First-principles data

* CsCaBr3 (1 1 0) surface [Cmcm, No. 63], slab thickness = 12.4 Å: DFT-r2SCAN mean nearest-neighbour (NN) spacing 2.989 angstrom, slab thickness d between the centres of the outermost atoms 11.11 angstrom, shortest interatomic contact 2.758 angstrom
* ZrTe2 [P63mc], sheet, 2 layers: r²SCAN+D3(BJ) mean nearest-neighbour (NN) spacing 2.906 angstrom, distance between the outermost atomic planes 10.43 angstrom, mean interlayer distance 6.889 angstrom
* Pt3Ni, (100) film, about 8 Å thick, with W for the outermost Ni: DFT-PBEsol mean nearest-neighbour (NN) spacing 2.643 angstrom, distance between the outermost atomic planes 5.950 angstrom, distance from a substituent to the closest unsubstituted atom of the slab 2.613 angstrom
* Au2In3 (0001) surface [P6_3/mmc, No. 194], slab thickness = 19.9 Å: DFT-r2SCAN mean nearest-neighbour (NN) spacing 2.798 angstrom, slab thickness d between the centres of the outermost atoms 17.97 angstrom, shortest interatomic contact 2.742 angstrom
* Ba2Pt2Al (11-20) surface [R-3m, No. 166], slab thickness = 6.5 Å: DFT-r2SCAN mean nearest-neighbour (NN) spacing 2.708 angstrom, slab thickness d between the centres of the outermost atoms 5.498 angstrom, shortest interatomic contact 2.484 angstrom
* SrTiN2 (1 0 0) surface [P4/nmm, No. 129], slab thickness = 13.5 Å: DFT-HSE06 mean nearest-neighbour (NN) spacing 2.048 angstrom, slab thickness d between the centres of the outermost atoms 11.68 angstrom, shortest interatomic contact 1.764 angstrom
* Ti2CrRh (1 1 0) surface [P4/mmm, No. 123], slab thickness = 8.5 Å: DFT-r2SCAN mean nearest-neighbour (NN) spacing 2.600 angstrom, slab thickness d between the centres of the outermost atoms 6.600 angstrom, shortest interatomic contact 2.560 angstrom
* InGaNAs (11-20) surface [R3m, No. 160], slab thickness = 3.7 Å: DFT-r2SCAN mean nearest-neighbour (NN) spacing 2.075 angstrom, slab thickness d between the centres of the outermost atoms 3.207 angstrom, shortest interatomic contact 1.861 angstrom
* TaCrAlC (11-20) surface [P-6m2, No. 187], slab thickness = 4.5 Å: DFT-r2SCAN (remark: doubtful: the cell's symmetry or starting geometry may have kept it from a lower structure) mean nearest-neighbour (NN) spacing 2.143 angstrom, slab thickness d between the centres of the outermost atoms 2.964 angstrom, shortest interatomic contact 1.901 angstrom
* WAl, thin (001)-oriented layer, roughly 11 Å in thickness, outermost Al sites occupied by Si: DFT-PBEsol mean nearest-neighbour (NN) spacing 2.632 angstrom, distance between the outermost atomic planes 9.025 angstrom, distance from a substituent to the closest unsubstituted atom of the slab 2.594 angstrom
* YZrAs (1 0 0) surface [P4/nmm, No. 129], slab thickness = 4.1 Å: DFT-r2SCAN mean nearest-neighbour (NN) spacing 2.815 angstrom, slab thickness d between the centres of the outermost atoms 2.138 angstrom, shortest interatomic contact 2.810 angstrom
* BeTlCl3 (0 0 1) surface [C2/m, No. 12], slab thickness = 10.5 Å: DFT-HSE06 mean nearest-neighbour (NN) spacing 2.229 angstrom, slab thickness d between the centres of the outermost atoms 7.865 angstrom, shortest interatomic contact 1.966 angstrom
* HfZrAsP (11-20) surface [P-3m1, No. 164], slab thickness = 5.5 Å: DFT-r2SCAN mean nearest-neighbour (NN) spacing 2.517 angstrom, slab thickness d between the centres of the outermost atoms 4.014 angstrom, shortest interatomic contact 2.429 angstrom
* VBiO3 [Pnma], (100) surface, 8.4 Å film: DFT-r2SCAN mean nearest-neighbour (NN) spacing 2.022 angstrom, slab thickness d between the centres of the outermost atoms 7.569 angstrom, shortest interatomic contact 1.806 angstrom
* Zr2Co3Al [P63/mmc], (10-10) surface, 4.4 Å film: DFT-r2SCAN mean nearest-neighbour (NN) spacing 2.451 angstrom, slab thickness d between the centres of the outermost atoms 3.421 angstrom, shortest interatomic contact 2.275 angstrom
* Nb4SiBi2 (1 0 1) surface [I4/mcm, No. 140], slab thickness = 11.1 Å: DFT-r2SCAN mean nearest-neighbour (NN) spacing 2.656 angstrom, slab thickness d between the centres of the outermost atoms 10.19 angstrom, shortest interatomic contact 2.482 angstrom